Task: estimate the r2SCAN + one-dimensional multiphonon theory with HSE06 coupling result for the V_O–Al_Ga center in monoclinic Ga₂O₃ (Ga site: 6-fold O coordination, mean distance 2.00 Å, O site: 3-fold Ga coordination, mean distance 1.87 Å, net moment 1 μB (q = +1) and 0 μB (q = 0), metastable geometry for q = +1) (remark: one charge is never the lowest (negative U); the pair isn't bound at some charges; the host also self-traps holes; from an extrapolated curve; such values missed their lab check badly, and real capture can be far faster).
Answer: hole capture cross-section σ_p at 300 K via direct multiphonon emission, defect charge q = 0 before capture 4.5e-15 cm²

Task: estimate the r2SCAN+rVV10//rev-vdW-DF2 result for SiH4 adsorbed on Ni/Si-terminated NiSi(111) precovered with 1.9 dmap per nm² (1.54 nm² cell, dmap: 1-dimethylamino-2-propoxide) (remark: the same calculation in rev-vdW-DF2 missed its lab check on clean surfaces; an adsorbed state may be short-lived; the layer has a lower arrangement that the search missed).
Answer: surface binding energy of the adsorbate, E_b (negative if bound) -0.48 eV

Q: What does transition-state theory on r2SCAN+rVV10 give for the etch step *OH + *OH → *O + H2O(g) (H2O forming from OH and a neighbouring OH; once the site has reacted with 2 HCl) on clean IrO₂(110) (1.20 nm² surface cell) (remark: not checked against measurements; the initial surface may have a lower form; the products lie above the transition state)?
A: The log10(k/s⁻¹) for barrier crossing at 25 °C is -30.5, the log10(k/s⁻¹) for barrier crossing at 250 °C is -11.3 and the log10(k/s⁻¹) for barrier crossing at 600 °C is -1.1.

Task: estimate the DFT-HSE06 result for a Pd_Ga center in wurtzite GaN in P6₃mc (charge 0, spin 3/2, about C3v symmetry, nucleus: Ga with 4 N at 1.93 to 1.95 Å, 3.2 Å from the atom with the most spin, mean of 3 alike).
Answer: integrated spin magnetization in the atom's Voronoi volume 0.004 electrons, s-orbital spin population in the atom's PAW sphere -0.001 electrons and d contribution to the site's PAW-sphere spin magnetisation 0.005 electrons

Q: What does DFT-r2SCAN give for vacancy-mediated Y diffusion in TaC in Fm3̄m (substitutional on the Ta site, paired with a Ta vacancy, chemical potentials limited by the elemental phases or spontaneous vacancy formation, competing compounds neglected) (remark: this method missed its lab check; diffusion in real samples may be far faster)?
A: The E_a for diffusion, equilibrium c_v, Ta-rich is 8.00 eV and the E_a for diffusion, equilibrium c_v, C-rich is 7.37 eV.

Task: estimate the HSE06-D3(BJ)//r2SCAN+rVV10 with a ωB97M-V cluster correction result for the etch step (*Si)3CH + CF3(g) → (*Si)3C• + CHF3(g) (CF3• taking H) on H/4H-SiC(0001̄) at a coverage of one H on every surface C site (0.98 nm² surface cell) (remark: not checked against measurements; on the hexagonally stacked one of this polytype's two terraces).
Answer: reactant adsorption energy (negative if bound) -0.17 eV, reaction energy from separated reactants to separated products -0.30 eV, reaction energy before product desorption (relative to isolated reactants) -0.57 eV and desorption energy of the gas-phase product 0.27 eV

Q: What does r2SCAN+rVV10 give for one Ar atom in non-crystalline HfAl₂O₅ (at one cell's bottleneck, in a ring of 4 Al, 1 Hf and 5 O atoms, centred 1.89 Å from the nearest atom of the undisturbed glass, closest contact Ar to Al 2.35 Å) (remark: a learned potential made the glass; bonds of the glass change; one of the path's saddles is unconfirmed, so the barrier may be too low)?
A: The diffusion jump length λ is 3.5 angstrom, the max net atomic shift over the hop (glass atoms only) is 0.8 angstrom, the activation energy for that single hop out of the shallower well (coarser computational settings) is 0.58 eV and the E_TS − E(deeper site) for that single hop at coarser settings is 2.83 eV.

Q: What does r2SCAN on HSE06 geometries give for an Au_Al center in α-Al₂O₃ in R3̄c (charge 0, spin 1, about C3 symmetry, nucleus: O with 3 Al at 1.82 to 1.95 Å and 1 Au at 2.06 Å, 2.06 Å from the atom with the most spin, mean of 3 alike)?
A: The eQV_zz/h at the ¹⁷O nucleus is -3.68 MHz and the integrated spin magnetization in the atom's Voronoi volume is 0.160 electrons.

Task: estimate the B3LYP-D4/C-PCM result for the third transition state in the aqueous cleavage of the Si-Si bond of SiF3-SiH2CH3 (a cluster model of carbon-doped silicon) by HF2⁻ (3 further explicit waters, etchant at 1 mol/L, associative path; at this point: Si-Si breaks and 2 H transfers).
Answer: Si(central)–Si(leaving) bond length 3.023 angstrom and absolute value of the imaginary frequency 387 cm⁻¹

Q: What does DD-PBE0 on HSE06 geometries give for a Br_O center in cubic In₂O₃ (charge +2, spin 1/2, about C1 symmetry, nucleus: O with 4 In at 2.27 to 2.54 Å and 1 Br at 2.36 Å, with the most spin)?
A: The isotropic ¹⁷O HFCC is -63.9 MHz, the ¹⁷O dipolar hyperfine coupling T (A∥ = a_iso + 2T) is -99.0 MHz, the eQV_zz/h at the ¹⁷O nucleus is -10.4 MHz and the integrated spin magnetization in the atom's Voronoi volume is 0.620 electrons.

Task: estimate the LC-ωPBE-D3(BJ)/SMD//B3LYP-D4 result for the Si etch reaction in which HF(aq) and H₃O⁺(aq) cleave the Si-Si bond of the model cluster SiH₂F-SiH₃ (3 extra explicit H2O, [preassociated etchant] = 1 M, associative mechanism) (remark: this method missed its lab check).
Answer: ΔG_RC relative to isolated reactants (T = 25 °C) 34.4 kJ/mol, ΔG(INT) vs. separated reactants (adduct, 25 °C) 44.2 kJ/mol, ΔG(separated reactants → TS2) at 25 °C (H transfer with Si–Si bond breaking) 133.2 kJ/mol and relative Gibbs energy of the post-reaction complex (25 °C, separated reactants as zero) -77.8 kJ/mol

Q: What does DFT-PBEsol give for a Janus monolayer of SnS-type Sn₂STe with the SnS half above and the SnTe half below (uniform switching path, fixed lattice constants) (remark: not checked against measurements)?
A: The polarization switching barrier is 59.74 meV per 4-atom cell.

Q: What does G0W0@ωB97X-D3(BJ)//ωB97X-D3(BJ) give for gaseous MoCp(NH2) (name: amido(cyclopentadienyl)molybdenum) (remark: not checked against measurements)?
A: The electron binding energy of occupied level 7, numbered downward from the highest with degenerate levels taken together is 9.6 eV, the electron binding energy of occupied level 8, numbered downward from the highest with degenerate levels taken together is 10.0 eV, the electron binding energy of occupied level 9, numbered downward from the highest with degenerate levels taken together is 12.1 eV, the electron binding energy of occupied level 10, numbered downward from the highest with degenerate levels taken together is 13.1 eV, the electron binding energy of occupied level 11, numbered downward from the highest with degenerate levels taken together is 13.7 eV and the electron binding energy of occupied level 12, numbered downward from the highest with degenerate levels taken together is 13.9 eV.

Task: estimate the harmonic transition-state theory on RPBE//rev-vdW-DF2 result for the (CH₃)₂NNH₂* → N(CH₃)₂* + NH₂* step on acac-precovered Mo(110) (2.3 acac nm⁻²) (1.75 nm² cell, acac: acetylacetonate) (remark: the layer has a lower arrangement that the search missed; may be too fast, as any rise to the separated fragments isn't counted; the reactant is unbound in this method, so this means little).
Answer: base-10 logarithm of the forward reaction rate constant in s⁻¹ at 200 °C 9.4, base-10 logarithm of the forward reaction rate constant in s⁻¹ at 300 °C 10.1 and base-10 logarithm of the forward reaction rate constant in s⁻¹ at 400 °C 10.6

Q: What does rev-vdW-DF2 give for the reaction Cu(C2H5)* + H* → Cu* + C2H6* on Al/Cu-terminated η2-CuAl(001) (axes b < c < a)?
A: The Cu-C bond length in the transition state (breaking bond) is 2.11 angstrom, the forming C-H bond distance at the TS is 1.65 angstrom, the absolute value of the transition-state imaginary frequency, frozen slab is 1047 cm⁻¹, the total net Bader charge of the adsorbed species in the TS geometry is -0.62 e and the zero-point vibrational energy correction to the forward reaction barrier is 0.01 eV.

Q: What does r2SCAN+rVV10 give for a Cl atom (bonded to Mo; Cl-Mo 2.26 Å; one of 2 alike) of intact adsorbed MoCl5 on Ir(111) slab with a p(2×2) array of O adatoms in threefold fcc positions (¼ monolayer) (adsorption density 0.98 nm⁻²) (remark: may be in another magnetic state; at best metastable, as a reacted form is lower; a bond of the surface opens)?
A: The height above the topmost non-hydrogen atom of the adsorbate-free surface is 3.2 angstrom.

Task: estimate the DFT-r2SCAN result for niobium in place of an titanium atom in amorphous TiSi (averaged over sites) (remark: not checked against measurements; a learned potential made the glass; sites were chosen for an easy hop of the host's atom).
Answer: attractive interaction energy with a neighbouring Ti vacancy (negative if repulsive) 0.05 eV, E_m into a neighbouring V_Ti 1.17 eV and E_a(vacancy hop) − E_a(Ti self-hop), from barrier difference minus vacancy binding 0.21 eV

Task: estimate the DFT-HSE06 result for the Hᵢ–Hf_Ge center in α-quartz GeO₂ in P3₁21 (charge 0, spin 1/2, about C1 symmetry, nucleus: O with 1 H at 0.98 Å, 1 Hf at 2.02 Å and 1 Ge at 2.18 Å, 2.18 Å from the atom with the most spin) (remark: this charge is never the stable one).
Answer: isotropic ¹⁷O HFCC -148 MHz, ¹⁷O dipolar hyperfine coupling T (A∥ = a_iso + 2T) -25.1 MHz, eQV_zz/h at the ¹⁷O nucleus -5.78 MHz, EFG asymmetry parameter η 0.39, integrated spin magnetization in the atom's Voronoi volume 0.157 electrons and s-orbital spin population in the atom's PAW sphere 0.017 electrons

Q: What does PBEsol on HSE06 geometries give for the N_O–C_O center in monoclinic ZrO₂ in P2₁/c (charge +2, spin 1/2, on the O site with 3 Zr at a mean 2.09 Å and the O site with 3 Zr at a mean 2.09 Å, about C1 symmetry, nucleus: Zr with 6 O at 2.04 to 2.29 Å and 1 C at 2.41 Å, 2.41 Å from the atom with the most spin) (remark: hardly checked against measurements for such a metal; the orbital term is left out, and may be large; the isotropic part lacks core polarization)?
A: The anisotropic component (A∥ − A_iso)/2 of the ⁹¹Zr hyperfine tensor is -5.02 MHz.

Task: estimate the r2SCAN+rVV10 result for a bilayer of HfSSe (Se-Hf-S from the bottom) on HfSSe (S-Hf-Se from the bottom) with its upper layer shifted 5/6 of the cell's long diagonal from AbC CaB stacking (labels start at the bottom plane, capital letters mark anions, AbC AbC stacking sits at 1/3) (remark: not checked against measurements).
Answer: ΔE relative to AbC AbC stacking 53.91 meV per unit cell and vdW gap d_vdW (atomic plane to atomic plane) 3.517 angstrom

Q: What does HSE06 on r2SCAN+rVV10 geometries give for zinc blende AlN with In on 4.17% of the cation sites and Gd on 4.17% of the cation sites (stress-free, one quasi-random Al44In2Gd2N48 cell) (remark: not checked against measurements; 4f levels left out)?
A: The valence-band maximum relative to that of the wurtzite phase, aligned at the anions is -0.04 eV and the CBM offset from the wurtzite phase with alignment at the anions is -0.60 eV.

Task: estimate the DFT-PBEsol result for the band of the Hf-O stretch of OH bonded to Hf (the higher in wavenumber of 2 such; one mode per cell) at the reacting site after the step O-HfCl2(OH)* + H2O → O-HfCl(OH)2* + HCl (earlier: HfCl4 binds at O-H and loses Cl as HCl, then H2O replaces the grafted group's Cl with OH, releasing HCl) on α-cristobalite SiO2(101) with 4.9 single silanols per nm² (1.6 nm² cell) (remark: not checked against measurements; the product may have lower forms; less sure, as it couples to atoms that were held; rough, from few k-points).
Answer: infrared intensity per cell, sum of the two in-plane polarizations 180 km/mol

Task: estimate the PBEsol on HSE06 geometries result for a Mnᵢ center in zinc-blende Si₀.₅Ge₀.₅ (an ordered alloy, charge +1, spin 2, about C3v symmetry, nucleus: Ge with 4 Si at 2.39 to 2.40 Å, 4.9 Å from the atom with the most spin, mean of 3 alike) (remark: the isotropic part lacks core polarization).
Answer: a_iso(⁷³Ge) -0.99 MHz and b(⁷³Ge) (hyperfine tensor with A∥ = a + 2b) -0.41 MHz

Task: estimate the DFT-r2SCAN result for vanadium in place of an ruthenium atom in amorphous Ru₅₀Zr₅₀ (averaged over sites) (remark: not checked against measurements; a learned potential made the glass; some hops differ from the host atom's; sites were chosen for an easy hop of the host's atom).
Answer: attractive interaction energy with a neighbouring Ru vacancy (negative if repulsive) -0.24 eV